r²SCAN gives the (100) surface of Cu2AuGa in Pmmn (ending in Cu2AuGa over Cu2AuGa) a vacuum work function of 4.8 eV.